* AlGa7Se5S3 (P3m1, #156): HSE06+D3 calculated electronic band gap 2.1 eV